First-principles data

Task: estimate the r2SCAN result for MoRh (No. 123) (under biaxial strain of -0.8% in the (001) plane).
Answer: density of states within about 0.2 eV of the Fermi level 0.496 states/eV per atom, mean Fermi velocity 7.633 10⁵ m/s, energy relative to the unstrained cell 3.100 meV/atom and mean in-plane stress, positive in tension -4.117 GPa

Task: estimate the r2SCAN result for α-BaCu2Se2 (under biaxial strain of +1.2% in the (001) plane).
Answer: hole mass (harmonic mean over directions) 0.441 m_e, energy relative to the unstrained cell 2.038 meV/atom and mean in-plane stress, positive in tension 1.202 GPa